First-principles data

compound & space group & case & theory & remark & result & experiment \\
\hline
GaCuS2 & R-3m & - & mBEEF & - & hole mass (harmonic mean over directions) 0.684 m_e & GaCuS2 (chalcopyrite, I-42d): hole mass 0.69 m_e \\
SrHfSb2O8 & P-3m1 & - & MGGAC & doubtful & hole mass (harmonic mean over directions) 3.930 m_e & - \\
CBr3F3Ge & C2/m & at 1 GPa & r2SCAN+D3(BJ) & - & hole mass (harmonic mean over directions) 1.734 m_e & - \\
InGa4AlAs6 & Pmm2 & - & r2SCAN+D3(BJ) & - & hole mass (harmonic mean over directions) 0.142 m_e & - \\
NICl6 & P-421m & - & HSE06+D3 & doubtful & hole mass (harmonic mean over directions) 4.603 m_e & - \\
SnO2 & Pbca & - & vdW-DF3-opt1 & doubtful & hole mass (harmonic mean over directions) 3.031 m_e & - \\
C28H22O2S4 & P21/c & - & r2SCAN+D3(BJ) & - & hole mass (harmonic mean over directions) 1.629 m_e & - \\
C4H10N4O2 & P-1 & - & HSE06+D3 & doubtful & hole mass (harmonic mean over directions) 6.692 m_e & - \\
Sc3Ga2Al2N7 & R3m & - & BEEF-vdW & - & hole mass (harmonic mean over directions) 0.596 m_e & - \\
Na2PtS2 & Immm & +0.8% uniaxial strain along [010] & GGA-PBEsol & - & hole mass (harmonic mean over directions) 1.094 m_e; energy relative to the unstrained cell 0.197 meV/atom; uniaxial stress, positive in tension 0.554 GPa & - \\
RbIBr2 & R-3m & +2.4% uniaxial strain along [0001], other dimensions held & DFT-LDA & - & hole mass (harmonic mean over directions) 1.665 m_e; energy relative to the unstrained cell 1.611 meV/atom; uniaxial stress, positive in tension 0.460 GPa & - \\
N-Nb2O5 & - & +3% biaxial strain in the (100) plane & optB86b-vdW & - & hole mass (harmonic mean over directions) 8.840 m_e & - \\